Simulation summary

According to PET-MAD-S 1.6 (machine-learned potential), Al2TiO5 (Pnnm) (+3% biaxial strain in the (010) plane, other dimensions held) has an E_strain of 22.17 meV atom⁻¹ and an average in-plane stress (σxx + σyy)/2 (tensile > 0) of 9.570 GPa.

According to PET-OMAD-S (machine-learned potential), ditantalum boride (I4/mcm) (under biaxial strain of +4.5% in the (001) plane) has an E_strain of 68.95 meV atom⁻¹ and an average in-plane stress (σxx + σyy)/2 (tensile > 0) of 17.89 GPa.

According to GGA-PBEsol, tin monosulfide (P21/m) (under biaxial strain of +3% in the (010) plane) has an E_strain of 7.033 meV atom⁻¹ and an average in-plane stress (σxx + σyy)/2 (tensile > 0) of 1.656 GPa.

According to r²SCAN, CoRh3Cu4Al8 (Imm2) (+1.5% biaxial strain in the (001) plane) (remark: doubtful) has an E_strain of 6.589 meV atom⁻¹.

At the MACE-MPA-0 (machine-learned potential) level, Mg3ZnV2O8 (R-3m) (+2.4% uniaxial strain along [0001]) shows an E_strain of 3.848 meV atom⁻¹ and a uniaxial stress (+ tensile, − compressive) of 4.773 GPa.

At the r²SCAN level, tantalum diarsenide (C2/m) (under uniaxial strain of -3% in the [010] direction) shows an E_strain of 10.99 meV atom⁻¹ and a uniaxial stress (+ tensile, − compressive) of -6.583 GPa.

According to PET-OMAD-S (machine-learned potential), Ag2 Al5 Cu3 (Cm) (under biaxial strain of -0.8% in the (100) plane) has an E_strain of 1.071 meV atom⁻¹ and an average in-plane stress (σxx + σyy)/2 (tensile > 0) of -1.435 GPa.

According to GGA-PBEsol, Al2 Cu1 I1 S3 (Cm) (under uniaxial strain of +4.5% in the [100] direction) has an E_strain of 9.946 meV atom⁻¹ and a uniaxial stress (+ tensile, − compressive) of 3.212 GPa.

According to PET-OMat-S (machine-learned potential), Al5 Co1 Mn4 (P4/mmm) (+1% equibiaxial strain in (001), other strain components zero) has an E_strain of 2.871 meV atom⁻¹ and an average in-plane stress (σxx + σyy)/2 (tensile > 0) of 3.498 GPa.

At the PET-OMAD-S (machine-learned potential) level, C2 Lu2 N4 O1 (C2/c) (-1.5% equibiaxial strain in (001), other strain components zero) shows an E_strain of 3.762 meV atom⁻¹ and an average in-plane stress (σxx + σyy)/2 (tensile > 0) of -3.740 GPa.

At the rigid-ion Morse (force field) level, Mg7MnO8 (P4/mmm) (+1% uniaxial strain along [110]) shows an E_strain of 0.721 meV atom⁻¹ and a uniaxial stress (+ tensile, − compressive) of 2.370 GPa.

At the PET-OMAD-S (machine-learned potential) level, Ir1 Si1 Ti1 (Pnma) (under uniaxial strain of -1% in the [001] direction) shows an E_strain of 1.221 meV atom⁻¹ and a uniaxial stress (+ tensile, − compressive) of -2.663 GPa.